Computed values

Ga₂O₃ in the amorphous phase, Ga atom (neighbours O at 1.82, 1.84, 1.89 and 1.91 Å; nearest metal Ga at 2.82 Å; 5.13 Å from the defect) at an O vacancy holding one H (charge 0; as H on metal; the missing O was bonded to 3 Ga; nearest metals Ga at 1.9 Å, Ga at 2.0 Å, Ga at 2.4 Å, Ga at 3.4 Å and Ga at 3.6 Å) | r²SCAN (remark: not checked against measurements; a learned potential made the glass; it may ionize in a larger cell; this method's Ga and In couplings were 30 to 70% too small in two measured radicals; the isotropic part lacks core polarization; this form is never the stable one in HSE06) | isotropic ⁶⁹Ga hyperfine coupling 138 MHz | principal ⁶⁹Ga hyperfine value (smallest in size) 136 MHz | principal ⁶⁹Ga hyperfine value (middle in size) 137 MHz | principal ⁶⁹Ga hyperfine value (largest in size) 140 MHz